First-principles data

SrZrO₃ (Cmcm, No. 63)
functional: r2SCAN meta-GGA
effective mass of electrons along the crystallographic b axis: 0.45 m_e
electron effective mass along [001]: 0.46 m_e
electron effective mass along [100]: 3.3 m_e

Mg₇In₄Sn (P3̄m1, No. 164), recoil-free γ-ray resonance absorption by tin-119
functional: r2SCAN meta-GGA
isomeric shift of Sn referred to CaSnO₃ or SnO₂: 2.46 mm/s
Sn quadrupole splitting: 1.66 mm/s
V_zz(Sn): -20.0 ×10²¹ V/m²
quadrupole asymmetry parameter for tin: 0.00

Mg₄Sn (Imma, No. 74)
functional: r2SCAN meta-GGA
volume-normalised absorption cross-section of a small spherical particle in water over 400–700 nm: 6.4 μm²/μm³
volume-normalised absorption cross-section of a small spherical particle in water over 700–1350 nm: 2.0 μm²/μm³

Li₂SrPbO₄ (I4̄2m, No. 121)
functional: r²SCAN + spin-orbit coupling
r2SCAN-calculated gap including spin-orbit effects: 2.10 eV

KCrOsO₆ (P312, No. 149)
functional: r²SCAN shifted to the HSE06 gap
calculated E_onset − E_g: 0.12 eV
absorption threshold for vertical transitions at α = 10 μm⁻¹: 1.69 eV
optical absorption coefficient for vertical transitions at a wavelength of 589 nm: 52 per μm
limiting efficiency of a 0.5-micrometre-thick solar cell based on the direct absorption spectrum: 29.1 %

Hf₃Al (P6₃/mmc, No. 194)
functional: r2SCAN meta-GGA
V_zz(Hf): -7.58 ×10²¹ V/m²
quadrupole asymmetry parameter for hafnium: 0.46
magnitude of C_Q(Hf): 617 MHz
highest nuclear quadrupole resonance frequency of hafnium: 129 MHz
V_zz(Al): 0.07 ×10²¹ V/m²
quadrupole asymmetry parameter for aluminum: 0.00

Sc₄RhZnGa₂ (R3̄m, No. 166)
functional: r2SCAN meta-GGA
(ρλ)_max (worst transport axis): 18.4 ×10⁻¹⁶ Ω m²

C₁₆H₁₂F₃NO₂ (P1̄, No. 2)
functional: r²SCAN+rVV10
average QTAIM atomic volume of C: 10.2 Å³
average QTAIM atomic volume of H: 6.4 Å³
average QTAIM atomic volume of O: 16.8 Å³
average QTAIM atomic volume of N: 7.4 Å³
average QTAIM atomic volume of F: 15.3 Å³